Computed values

[r2SCAN+rVV10] H:Si(100)-2×1 with both atoms of every dimer singly terminated, reaction Si-H* + TaCl5 → Si-Cl* + TaHCl4 (ligand's swap with surface hydrogen), 1.18 nm² cell (remark: not checked against measurements): activation energy Ea measured from the adsorbed state = 1.06 eV, ΔE‡ relative to separated reactants = 0.29 eV, back-reaction barrier from the surface-bound products = 0.36 eV, overall Ea (max. rise from any state to a later state, incl. desorption) = 1.14 eV
[HSE06-D3(BJ)//r2SCAN+rVV10] α-cristobalite SiO2(101) slab with 4.9 single Si–OH groups per square nanometer of surface, reaction O-AlMe2* + H2O2 → O-AlMe(OMe)* + H2O (oxidant's insertion; following O-H* + AlMe3 → O-AlMe2* + CH4; the grafted Al is bonded to one O and one OH of the surface), 1.63 nm² cell (remark: not checked against measurements; a lower path may exist): activation energy Ea measured from the adsorbed state = 1.02 eV, ΔE‡ relative to separated reactants = 0.23 eV, Eb,rev from an intermediate state = 5.27 eV, overall Ea (max. rise from any state to a later state, incl. desorption) = 1.05 eV